DFT results

- clean (0001) surface of ruthenium, reaction Hf(OiPr)4 → Hf(OiPr)3* + OiPr* (Hf(OiPr)4 = tetraisopropoxohafnium) at a full inhibitor layer of butanethiol (bound by BuSH → C4H9S* + ½ H2; 5.7 per nm²), less one molecule per cell,, supercell area of 1.57 nm²: rev-vdW-DF2//r2SCAN+rVV10 (remark: not checked against measurements; from a constrained structure, not a true saddle) transition-state energy (relative to the separated reactants) 3.34 eV, activation barrier (from the adsorbed state) 4.19 eV, shift of the transition-state energy by the inhibitor (inhibited less uninhibited surface, each at its best site) 5.52 eV
- amorphous Al2O3 with 7.2 OH/nm², reaction O-H* + IMe → O* and (IMe·H)* (IMe = 1,3-dimethylimidazol-2-ylidene), supercell area 1.11 nm², p_gas = 10 Pa: transition-state theory on HSE06-D3(BJ)//r2SCAN+rVV10 (remark: r2SCAN+rVV10 missed its lab check on sticking probabilities; no saddle was found; one patch of a glass that a learned potential made; the product can fall back, so it assumes a further step that takes 1 s; the slab has a lower form) log10 of the net rate per site in s⁻¹, ignoring competing reactions (150 °C) -1.1, log10 of the net rate per site in s⁻¹, ignoring competing reactions (250 °C) -0.9, log10 of the net rate per site in s⁻¹, ignoring competing reactions (350 °C) -1.0, log10 of the net rate per site in s⁻¹, ignoring competing reactions (450 °C) -2.4
- CuPd (Pm-3m, #221), glide on (110) with slip vector 1/2[1-11]: LDA on r2SCAN geometries (remark: not checked against measurements) unstable stacking fault energy (relaxed only along the normal) 503 mJ/m², fault energy after the whole slip (relaxed only along the normal) 162 mJ/m²
- fluorinated wurtzite ZnO(0001), with 5.6 bridging F per nm², etch step *ZnF + HF(g) → *ZnF-F + H (on 1 O) (HF splitting its H-F bond), at a site with one O that starts bonded to Zn at 1.93, Zn at 1.93, Zn at 1.93 and Zn at 1.98 Å, 1.08 nm² cell: r2SCAN+rVV10 (remark: not checked against measurements; the polar slab has an unscreened field) adsorption energy before reaction (negative if bound) -1.02 eV, reaction energy (from the separated reactants to the product) -0.38 eV
- SiMe3Cl adsorbed on chlorinated monoclinic HfO2(-111), with 2.3 terminal Cl and 6.9 bridging Cl per nm², coverage 0.76 per nm², intact: RPBE-D3//r2SCAN+rVV10 (remark: not checked against measurements) adsorption energy (negative if bound) -0.40 eV
- aqueous ligand exchange [FeCl(H2O)5]²⁺ + Cl⁻ → [FeCl2(H2O)4]⁺ + H2O: ωB97M-V/SMD//B3LYP-D4 with no outer waters (remark: this method missed its lab check; the method's mean absolute error on like measurements is 8.1 log units) log10 of the binding constant at 25 °C 11.2, standard Gibbs energy of reaction at 25 °C -63.9 kJ/mol
- quartz (silica) (P3_221, #154), Y dopant on a Si site (Y_Si), charge +1, spin 1, about C1 symmetry, nucleus: O with 2 Si at 1.61 Å, 2.6 Å from the atom with the most spin: HSE (remark: a lower, rearranged state exists) net p spin on the atom (in its PAW sphere) 0.018 electrons
- gaseous Ni(CO)3, name: tricarbonylnickel: ωB97X-D3(BJ) zero-point energy 0.640 eV, lowest harmonic wavenumber 58 cm-1, highest harmonic wavenumber 2222 cm-1
- clean (110) surface of molybdenum, reaction [C4H9O3P]H* + Ru(EtCp)2 → [C4H9O3P]Ru(EtCp)* + EtCpH (Ru(EtCp)2 = bis(ethylcyclopentadienyl)ruthenium) at a full inhibitor layer of butylphosphonic acid (bound by BuPO3H2 → PC4H10O3* + ½ H2; 5.9 per nm²), less one molecule per cell,, supercell area of 1.54 nm²: optB88-vdW//r2SCAN+rVV10 (remark: not checked against measurements; from a constrained structure, not a true saddle; the reference layer relaxed to a lower form) transition-state energy (relative to the separated reactants) 6.06 eV, activation barrier (from the adsorbed state) 6.92 eV
- reduced-density amorphous InGaZnO4 (ρ = 5.53 g cm⁻³), O atom (bonded to 1 In, 1 Ga and 2 Zn at 1.90 to 2.32 Å), pristine, quenched model 1: r²SCAN (remark: such values missed their lab check; a learned potential made the glass; the sign means little, as η is near 1) quadrupole coupling C_Q of ¹⁷O -1.01 MHz, field-gradient asymmetry η 0.91
- the gas-phase reaction Al(NEtMe)3 + H2S → Al(NEtMe)2(SH) + HNEtMe: PBE0-D3(BJ) magnitude of the transition state's imaginary frequency 185 cm-1, S-H distance in the transition state (breaking bond) 1.427 Å, Al-N distance in the transition state (breaking bond) 1.845 Å, N-H distance in the transition state (forming bond) 1.782 Å, Al-S distance in the transition state (forming bond) 2.639 Å
- clean C54-TiSi2(001), surface Si atom (bonded to 2 Si and 4 Ti, and to W of the adsorbate; 0.2 Å below the adsorbate-free surface's top heavy atom; one of 2 alike) beside intact adsorbed WF6, areal coverage of 0.64 per square nanometer: r2SCAN on r2SCAN+rVV10 geometries (remark: the thin slab distorts; the surface is metastable, as it has a lower form; at best metastable, as a reacted form is lower) Bader charge of Si (ground state) -0.40 e, Bader charge of Si (with the core hole, counting its charge) -1.06 e